the orthorhombic ordered GaP$_{0.2}$Sb$_{0.8}$(100) surface (Imm2) (8.5 Å thick layer) was studied in sX-LDA, where its ionisation energy equals 5.2 eV.
Within GGA-PBEsol, sulfur substituting for tellurium in trigonal CuTe$_2$Zr$_6$ (P31m) (on 1 of 12 sublattice sites) is found to have a ΔE$_{sub}$ of -0.7 eV.